DFT results

## In2AlScO6 in Cm, monoclinic
r²SCAN results
remark: doubtful: the cell and its end members may not have kept one structure
mixing energy relative to ScAl3O6 and ScIn3O6 in the Cm structure: 56.13 meV/atom